Simulation summary

## gas-phase electron-impact dissociative ionization e + Si(OH)₃ → Si(OH)₂⁺ + OH + 2e
B2GP-PLYP-D3(BJ)//ωB97X-D3(BJ) results
remark: not checked against measurements
thermodynamic threshold energy at 0 K: 12.40 eV

## TaF₂* + H* → TaF* + HF* on Al-terminated Al₃Ta(110)
RPBE//rev-vdW-DF2 results
remark: this method puts whole depositions too far uphill
reaction energy E_rxn, non-interacting separate adsorbates: 1.30 eV

## InGaZnO₄ in the amorphous state, O atom (neighbours Ga at 1.85 Å (which has 4 O), Zn at 2.00 Å (4 O), In at 2.09 Å (6 O), Zn at 2.14 Å (5 O); 2.42 Å from the defect) at interstitial H (charge -1; as H on metal; nearest metals Zn at 1.6 Å, Zn at 1.7 Å, Ga at 2.5 Å, Ga at 2.8 Å and In at 3.5 Å)
HSE06 ΔSCF on r2SCAN geometries results
remark: not checked against measurements; a learned potential made the glass; usually not the lowest form at this charge; includes a lasting rearrangement of the glass; without the cell's charged background, about 0.2 eV higher per unit of positive charge
ΔBE(O 1s) relative to the O mean in the defect-free film: -0.09 eV

## bixbyite In2O3 (Ia-3), Bi on In's site, charge +2, on the In site with 6 O at 2.18 Å, atom: O with 1 Bi at 2.12 Å and 3 In at 2.20 to 2.30 Å, 2.1 Å from the defect
PBEsol ΔSCF on r2SCAN geometries results
remark: such values missed their lab check
O 1s BE shift vs. pristine crystal: 1.17 eV